Calculated properties

When C$_{17}$H$_{12}$ClN$_3$O$_5$ in P$\bar{1}$ is calculated with r2SCAN+rVV10 shifted to the HSE06 gap, the calculated onset above band gap is 0.02 eV, the onset of direct absorption at 10 per μm is 3.00 eV, the direct absorption at 589 nm is 0.00 per μm and the efficiency of an ideal solar cell 0.5 μm thick by direct absorption is 5.3 %.

We ran r2SCAN shifted to the HSE06 gap on Cu2ZnSnSe3S in P1 and found that its calculated onset above band gap is 0.04 eV, its onset of direct absorption at 10 per μm is 1.80 eV, its direct absorption at 589 nm is 27 per μm and its efficiency of an ideal solar cell 0.5 μm thick by direct absorption is 29.0 %.

We ran r2SCAN+rVV10 shifted to the HSE06 gap on PdNa$_2$Br$_6$ in P2$_1$/c and found that its calculated onset above band gap is 0.09 eV, its onset of direct absorption at 10 per μm is 2.05 eV, its direct absorption at 589 nm is 18 per μm and its efficiency of an ideal solar cell 0.5 μm thick by direct absorption is 23.0 %.

We ran r2SCAN+rVV10 shifted to the HSE06 gap on Cd$_3$Rb$_4$Br$_{10}$ in I4/mmm and found that its calculated onset above band gap is 0.57 eV, its onset of direct absorption at 10 per μm is 5.06 eV, its direct absorption at 589 nm is 0.00 per μm and its efficiency of an ideal solar cell 0.5 μm thick by direct absorption is 3.9 %.

We ran r2SCAN+U shifted to the HSE06 gap on Sr2VO4 in Pna21 and found that its calculated onset above band gap is 0.20 eV, its onset of direct absorption at 10 per μm is 5.62 eV, its direct absorption at 589 nm is 0.00 per μm and its efficiency of an ideal solar cell 0.5 μm thick by direct absorption is 4.7 %.

When Rb2TiCl4 in I4/mmm is calculated with r2SCAN+U+rVV10 shifted to the HSE06 gap, the calculated onset above band gap is 1.09 eV, the onset of direct absorption at 10 per μm is 4.61 eV, the direct absorption at 589 nm is 0.00 per μm and the efficiency of an ideal solar cell 0.5 μm thick by direct absorption is 1.2 %.

When CrCeCsO$_4$ in Imma is calculated with r2SCAN+U shifted to the HSE06 gap, the calculated onset above band gap is 0.27 eV, the onset of direct absorption at 10 per μm is 3.35 eV, the direct absorption at 589 nm is 0.00 per μm and the efficiency of an ideal solar cell 0.5 μm thick by direct absorption is 9.8 %.

When LiCsSbCl$_6$ in P312 is calculated with r2SCAN+rVV10 shifted to the HSE06 gap, the calculated onset above band gap is 0.09 eV, the onset of direct absorption at 10 per μm is 3.16 eV, the direct absorption at 589 nm is 0.00 per μm and the efficiency of an ideal solar cell 0.5 μm thick by direct absorption is 3.8 %.

When Fe$_2$AgBr$_6$Cl$_2$ in P$\bar{1}$ is calculated with r2SCAN+U+rVV10 shifted to the HSE06 gap, the calculated onset above band gap is 0.05 eV, the onset of direct absorption at 10 per μm is 1.36 eV, the direct absorption at 589 nm is 7.3 per μm and the efficiency of an ideal solar cell 0.5 μm thick by direct absorption is 31.2 %.

We ran r2SCAN+rVV10 shifted to the HSE06 gap on VCoRb$_2$S$_4$ in Fddd and found that its calculated onset above band gap is 0.02 eV, its onset of direct absorption at 10 per μm is 1.92 eV, its direct absorption at 589 nm is 12 per μm and its efficiency of an ideal solar cell 0.5 μm thick by direct absorption is 27.1 %.

When Sn$_3$KAs$_3$ in Pnma is calculated with r2SCAN+rVV10 shifted to the HSE06 gap, the calculated onset above band gap is 0.33 eV, the onset of direct absorption at 10 per μm is 1.85 eV, the direct absorption at 589 nm is 22 per μm and the efficiency of an ideal solar cell 0.5 μm thick by direct absorption is 21.7 %.

We ran r2SCAN shifted to the HSE06 gap on MnCa$_2$N$_3$ in P$\bar{1}$ and found that its calculated onset above band gap is 0.00 eV, its onset of direct absorption at 10 per μm is 2.02 eV, its direct absorption at 589 nm is 15 per μm and its efficiency of an ideal solar cell 0.5 μm thick by direct absorption is 29.2 %.